Task: estimate the r2SCAN + SOC result for Cu₂SiS₃ (Cmc2₁).
Answer: spin splitting of the valence band 21 meV and spin-orbit-induced spin splitting in the conduction band 8 meV

Task: estimate the r2SCAN + SOC result for Cs₂RuO₂F₄ (C2/m).
Answer: spin splitting of the valence band 0.00 meV, VB spin-splitting coefficient α 0.00 eV Å, spin-orbit-induced spin splitting in the conduction band 0.00 meV and spin-splitting coefficient α_CB 0.00 eV Å

Q: What does r2SCAN + SOC give for CaSiN2 (I-42d)?
A: The spin splitting of the valence band is 0.00 meV and the spin-orbit-induced spin splitting in the conduction band is 1 meV.

Task: estimate the r2SCAN + SOC result for La₃BiO₄Se₃ (Amm2).
Answer: spin splitting of the valence band 11 meV, VB spin-splitting coefficient α 0.26 eV Å, spin-orbit-induced spin splitting in the conduction band 160 meV and spin-splitting coefficient α_CB 1.0 eV Å

Task: estimate the r2SCAN + SOC result for Ag₉GaS₆ (P1).
Answer: spin splitting of the valence band 29 meV, spin-orbit-induced spin splitting in the conduction band 0.00 meV and spin-splitting coefficient α_CB 0.18 eV Å

Q: What does r2SCAN + SOC give for BiGeF₇ (P2₁)?
A: The spin splitting of the valence band is 0.00 meV, the VB spin-splitting coefficient α is 0.07 eV Å and the spin-orbit-induced spin splitting in the conduction band is 320 meV.

Q: What does r2SCAN + SOC give for C₁₁H₁₆Cl₂N₂OPd (C2)?
A: The spin splitting of the valence band is 2 meV and the spin-orbit-induced spin splitting in the conduction band is 0.00 meV.

Q: What does r2SCAN + SOC give for LiSr₂ScB₄O₁₀ (P2₁/c)?
A: The spin splitting of the valence band is 0.00 meV, the VB spin-splitting coefficient α is 0.00 eV Å, the spin-orbit-induced spin splitting in the conduction band is 0.00 meV and the spin-splitting coefficient α_CB is 0.00 eV Å.